DFT results

[binary-encounter-Bethe (BEB) theory on Hartree-Fock orbitals with an ωB97M-V threshold] gaseous Zn(OMe)2, name: dimethoxozinc (remark: not checked against measurements): total electron-impact ionization cross section at 10 eV = 0.0214 Å², total electron-impact ionization cross section at 12 eV = 0.429 Å², total electron-impact ionization cross section at 15 eV = 1.36 Å², total electron-impact ionization cross section at 20 eV = 3.44 Å², total electron-impact ionization cross section at 30 eV = 6.91 Å², total electron-impact ionization cross section at 50 eV = 10.2 Å²
[transition-state theory on r2SCAN+rVV10] amorphous Si3N4 with 4.3 NH2 and 4.3 NH per nm², reaction [C2H3O2]* + Mo(CO)6 → [C2H3O2]Mo(CO)5* + CO at a full inhibitor layer of acetic acid (bound by AcOH + NH2* → C2H3O2* + NH3; 4.3 per nm²), 1.16 nm² cell, gas at 10 Pa (remark: not checked against measurements; its edge-sharing tetrahedra may be unusually reactive; one patch of a glass that a learned potential made; the slab has a lower form; with estimated vibrations): Arrhenius parameter E_a for the rate constant from the adsorbed state at 250 °C = 1.28 eV, log10(ν / s⁻¹) of the reaction out of the adsorbed state at 250 °C = 12.1, log10[k(250 °C)/s⁻¹] for the adsorbed precursor state reacting = -0.2, base-10 logarithm of the reverse rate coefficient in s⁻¹ at 250 °C = 9.6, log10 γ (γ = reaction probability per collision) at 250 °C = -11.8
[rev-vdW-DF2] a 3-atom W cluster on Si(110), with one H on each top Si atom, lowest form found, including any reaction with the surface (remark: the same calculation in r2SCAN+rVV10 missed its lab check; it reacts with the surface, and a lower structure may well be missing): E_b/n relative to isolated adatoms (positive = attractive) = 0.70 eV, E_form per atom (vs. bulk metal) = 2.66 eV, energy released per atom on forming the adsorbed cluster from free gas-phase atoms (positive if exothermic) = 6.07 eV
[scalar-relativistic MP2] pair of neutral Be and Tl atoms in vacuum, lowest electronic state found, head-on collision, vs. center-of-mass energy (remark: not checked against measurements): classical turning point at 1000 eV = 0.4038 angstrom
[DFT-r2SCAN] m-hafnium dioxide, H(i)–H(i) pair, μ_tot(q = -1) = 1 μB, μ_tot(q = -2) = 0 μB, q = -2 in a metastable atomic configuration (remark: one charge is never the lowest (negative U); the pair isn't bound at some charges; one vibration describes it poorly; such values missed their lab check): mean number of phonons emitted (Huang–Rhys factor) on relaxing in charge state -1 from the charge -2 geometry = 21, ħω_eff, charge state q = -1, along the -1/-2 configuration coordinate = 117 meV, mean number of phonons emitted (Huang–Rhys factor) on relaxing in charge state -2 from the charge -1 geometry = 46, ħω_eff, charge state q = -2, along the -1/-2 configuration coordinate = 39 meV
[rev-vdW-DF2] ZnF2 adsorbed on Ru(0001): change in zero-point vibrational energy (ZPVE) upon adsorption = 0 eV, Bader charge on the adsorbate (net) = -0.62 e, work function shift on adsorption at 1 adsorbate per 1.02 nm² = 0.00 eV, highest-frequency harmonic mode of the adsorbate = 372 cm⁻¹
[PBE0-D3(BJ)//ωB97X-D3(BJ)] gaseous SiHClBr2, name: dibromochlorosilane (remark: not checked against measurements): adiabatic electron affinity = 0.97 eV, vertical detachment energy (VDE) of the anion = 2.78 eV
[RPBE//PBE0-D3(BJ)] the gas-phase reaction Al(N(CH3)2)2Cl → Al(N(CH3)2)2 + Cl (remark: not checked against measurements): Δ_rH(298 K) = 461.5 kJ/mol
[ωB97M-V//r2SCAN+rVV10] LiF(100) surface, reaction LiI* → Li vacancy + LiI(g) at a top Li atom (originally bonded to 5 F), surface unit cell of 1.18 nm² (remark: not checked against measurements): desorption energy of the etching product = 3.14 eV
[r2SCAN+rVV10 + spin-orbit coupling] Sn adsorbed on free-standing monolayer 1T-SnS2 (remark: such values missed their lab check): (2+/+) CTL above the VBM = 0.75 eV, (2+/+) CTL below the CBM = 1.21 eV, absolute (+2/+1) transition level (vacuum level = 0) = -6.36 eV
[r2SCAN+rVV10] bare Ir(111), surface Ir atom (bonded to 9 Ir, and to Si of the adsorbate; 0.1 Å above the adsorbate-free surface's top heavy atom; one of 3 alike) beside reacted Si2Cl6 (split into Cl2Si (on Ir), Cl3Si (on Ir) and Cl (on Ir)), coverage 0.98 per nm² (remark: other products may be lower): shortest Ir–Ir bond length = 2.64 angstrom, max. Ir-Ir bond distance = 2.79 angstrom, bond length between surface Ir and adsorbate Si = 2.30 angstrom
[LAK on r2SCAN geometries] amorphous InGaZnO_x (In/Ga/Zn molar ratio 3/1/1), O atom (bonded to 3 In and 1 Ga; to 2 In and 1 Ga without the defect; 3.31 Å from the defect) at an O vacancy holding two H (charge +2; as one H on metal and a hydroxyl; the missing O was bonded to 3 In and 1 Ga; nearest metals Ga at 1.7 Å, In at 2.3 Å, In at 2.6 Å, In at 2.9 Å and In at 3.3 Å) (remark: such values missed their lab check; a learned potential made the glass): ¹⁷O C_Q = 2.85 MHz
[HSE06 (partly with r2SCAN force constants) + T-matrix and Boltzmann transport] wurtzite gallium(III) nitride, As(N) center, q = +1, S = 1/2, n_def = 1 × 10²⁰ cm⁻³, no scattering by free electrons or holes (remark: the same calculation in r2SCAN missed its lab check on dopants that give free carriers; the defect's scattering is probably a little low; leaves out scattering by the defect's spin or reorientation; rough, as its electronic state depends on the k-points): 300 K lattice thermal conductivity k_⊥c = 75.2 W/(m·K), κ_L ∥ c at 300 K = 82.7 W/(m·K)
[DFT-r2SCAN] Cu self-diffusion along the Σ11 (113)[1-10] symmetric tilt grain boundary in fcc Cu (remark: this method missed its lab check): copper vacancy migration barrier in the [1-10] direction = 0.27 eV, copper vacancy migration barrier in the [33-2] direction = 0.74 eV, copper self-interstitial migration barrier, [1-10] direction = 0.55 eV, copper self-interstitial migration barrier, [33-2] direction = 0.55 eV
[DFT-HSE06] alpha-quartz silicon dioxide, Al(Si)–F(O) pair, charge -1, spin 1/2, about C1 symmetry, nucleus: Si with 3 O at 1.63 to 1.65 Å, with the most spin (remark: this charge is never the stable one; the isotropic part lacks core polarization): eigenvalue of A(²⁹Si) closest to zero = -1177 MHz, middle principal silicon-29 HFC value by magnitude = -1182 MHz, ²⁹Si HF tensor principal value A_ii (largest in magnitude) = -1331 MHz
[PBE0-D3(BJ)//ωB97X-D3(BJ)] gas-phase ion-pair formation e⁻ + AcOtBu → tBu⁺ + OAc⁻ + e⁻, parent molecule: tert-butyl acetate (remark: not checked against measurements): thermochemical reaction threshold ΔE(0 K) = 7.16 eV
[rev-vdW-DF2//PBE0-D3(BJ)] gas-phase reaction Al(CH3CH(CH2)CH3)2Cp → Al(CH3CH(CH2)CH3)Cp + CH3CH(CH2)CH3 (remark: not checked against measurements): Δ_rH(298 K) = 285.7 kJ/mol
[LAK on r2SCAN geometries] a-InGaZnO4, O atom (bonded to 2 In and 1 Ga; 2.95 Å from the defect) at interstitial H (charge -1; as a hydroxyl; nearest metals Ga at 2.4 Å, Zn at 2.7 Å, In at 2.7 Å, Ga at 2.9 Å and Ga at 3.0 Å) (remark: such values missed their lab check; a learned potential made the glass; metals trap two of the electrons, and in HSE06 such forms are almost never as stable as charge +1; includes a lasting rearrangement of the glass): ¹⁷O C_Q = 4.45 MHz
[rev-vdW-DF2] SiCl3CH3 adsorbed on Mo(110) (remark: this method missed its lab check on binding energies): harmonic Gibbs free energy of adsorption at 10 Pa and 200 °C = 0.52 eV, harmonic Gibbs free energy of adsorption at 10 Pa and 300 °C = 0.76 eV, harmonic Gibbs free energy of adsorption at 10 Pa and 400 °C = 1.00 eV
[ωB97X-D3(BJ)] gaseous RhCp(N2), name: (cyclopentadienyl)(dinitrogen)rhodium (remark: a ground state's spin is unsure): zero-point vibrational energy = 2.494 eV
[r2SCAN molecular dynamics] initially bare TiN(100), then modified (N replaced by 2 O: 5.6 per nm²), recoil ejection of O from the surface, outward normal impulse on the oxygen atom, bound to the surface via 2 titanium neighbors and recessed 0.02 Å from the highest atom, recoil energy 11.93 eV, one trajectory in a 0.71 nm² cell at 0 K: normal kinetic energy of the O atom at 4.6 fs = 10.31 eV, normal kinetic energy of the O atom at 9.68 fs = 8.04 eV, normal kinetic energy of the O atom at 14.42 fs = 6.45 eV, normal kinetic energy of the O atom at 20.62 fs = 5.23 eV, normal kinetic energy of the O atom at 27.34 fs = 4.09 eV, normal kinetic energy of the O atom at 34.65 fs = 3.20 eV
[DFT-HSE06] an O vacancy near the interface of amorphous Al2O3 on β-Ga2O3(-201), 4.4 Å into the amorphous Al2O3 from interface 2, at a site bonded to 3 Al (remark: one site in one model; one charge is only metastable; this method missed its lab check): ε(+1/0) above the β-Ga2O3 valence band maximum = 4.59 eV, transition level below conduction band of β-Ga2O3 (+1/0) = -0.40 eV, E_t − E_v (+1/0), a-Al2O3 = 3.88 eV, trap depth below the conduction band of amorphous Al2O3, +1/0 transition = 1.56 eV
[r2SCAN on HSE06 geometries] 4H-SiC [P63mc], interstitial Ni, 4H polytype, charge +2, spin 1, about C3v symmetry, nucleus: Si with 4 C at 1.79 to 1.98 Å and 1 Ni at 2.15 Å, 2.15 Å from the atom with the most spin, mean of 3 alike: ∫(ρ↑ − ρ↓) dV over the atom's Voronoi cell = 0.014 electrons
[LAK on r2SCAN geometries] amorphous InGaZnO_x (In/Ga/Zn molar ratio 1/1/2), Ga atom (bonded to 4 O at 1.81 to 1.89 Å) (the higher in coupling of 2 such), quenched structure 2, no defects (remark: such values missed their lab check; a learned potential made the glass): quadrupole interaction constant C_Q of the ⁷¹Ga nucleus = -11.4 MHz
[rev-vdW-DF2] H* on Si-precovered, Co/Si-terminated CoSi(100) (12.8 Si*/nm²), 1.56 nm² surface supercell (remark: this method missed its lab check on clean surfaces): energy of formation from H2(g) = -0.57 eV
[PBE0-D3(BJ)/SMD//B3LYP-D4] aqueous cleavage of the Sn-O bond of Sn(CH3)(OH)2-OSn(OH)2CH3 (a cluster model of a tin-oxo resist) by acid hydrolysis with H3O⁺, 3 additional explicit water molecules, 1 M etchant, hydrolysis (remark: this method missed its lab check; includes the metal's uptake of water; the metal may hold too few waters; forms with a further bridge, which can be much lower, were left out): Gibbs free energy of the reactant complex relative to the separated reactants at 25 °C = -27.7 kJ/mol, relative Gibbs energy of the post-reaction complex (25 °C, separated reactants as zero) = -14.5 kJ/mol
[HSE06 on r2SCAN geometries] amorphous ternary oxide containing indium and zinc in a mole ratio of 5 to 1, In atom (neighbours O at 2.10, 2.12, 2.15, 2.18 and 2.22 Å; nearest metal In at 3.20 Å; 3.93 Å from the defect) at an O vacancy (charge +1; the missing O was bonded to 3 In; nearest metals In at 2.1 Å, In at 2.5 Å, In at 2.6 Å, In at 3.1 Å and In at 3.3 Å) (remark: a learned potential made the glass; it may ionize in a larger cell; this form is never the stable one in HSE06): N_s↑ − N_s↓ in the atom's PAW sphere = 0.005 electrons, atomic p spin population (PAW sphere) = 0.000 electrons, d component of the site-projected spin magnetisation (PAW sphere) = 0.000 electrons
[HSE06 ΔSCF on r2SCAN+rVV10 geometries] hydroxylated MgO(111) surface with 13.1 bridging OH groups per nm², O atom (bonded to O of the surface; accepting 2 H bonds from O) of adsorbed atomic O, areal coverage of 1.09 per square nanometer (remark: not checked against measurements; at best metastable, as a reacted form is lower; less sure, as electrons probably drifted into a level that the hole pulls down): O 1s BE shift from O with 2 bonded H neighbors in H2O vapor = -5.97 eV
[ωB97M-V/SMD//B3LYP-D4] the aqueous cleavage of the Si-O bond of Si(OSiH3)F2-OSiH3 (a cluster model of SiO2) by HF, 4 further explicit waters, etchant at 1 mol/L, associative path (remark: this method missed its lab check): Gibbs free energy of the reactant complex relative to the separated reactants at 25 °C = 26.3 kJ/mol, activation free energy from the separated reactants to the first transition state (Si–F bond formation) at 25 °C = 33.7 kJ/mol, relative Gibbs energy of intermediate 1 (adduct, 25 °C, separated reactants = 0) = 15.7 kJ/mol, Gibbs energy of the Si–O bond-forming transition state (TS2) at 25 °C measured from the reactants at infinite separation = 42.3 kJ/mol, ΔG(separated reactants → adduct Int2) at 25 °C = 35.6 kJ/mol, ΔG(separated reactants → adduct IM3) at 25 °C = 25.2 kJ/mol
[r2SCAN+rVV10] SiMe3(NHSiMe3) adsorbed on amorphous Al2O3 with 7.2 F per nm², molecularly adsorbed at 0.45 per nm² (remark: one small patch, and a learned potential made the glass; the surface is metastable, as it has a lower form; a bond of the surface opens): shortest bond from adsorbate N to surface Al = 2.00 angstrom, largest change in Si–N bond distance upon adsorption = 0.128 angstrom, largest change in N–H bond distance upon adsorption = 0.022 angstrom, largest change in Si–C bond distance upon adsorption = -0.015 angstrom
[scalar-relativistic CCSD(T)] pair of neutral Kr and Ta atoms in vacuum, zero of energy at infinitely separated atoms, lowest electronic state obtained (remark: not checked against measurements; lacks spin-orbit coupling, which matters here): V(r = 1.1 Å) = 143.8 eV, V(r = 1.2 Å) = 95.90 eV, V(r = 1.3 Å) = 64.51 eV, V(r = 1.4 Å) = 43.89 eV, V(r = 1.5 Å) = 29.94 eV, V(r = 1.6 Å) = 20.51 eV
[a mean-field microkinetic model on RPBE//rev-vdW-DF2 (worse than guessing on published processes)] thermal ALD of Rh on Rh(111) from RhF6, then AlH3(N(CH3)3), doses: 10 Pa for 2 s then 100 Pa for 10 s, with 5 s purges (remark: this model missed its lab check; no growth of Rh, with solid AlF3 favoured; that may be false, as this functional puts deposition too far uphill; the co-reactant alone keeps depositing its own metal): net growth per cycle of rhodium at a deposition temperature of 100 °C = 0.00 atoms/nm²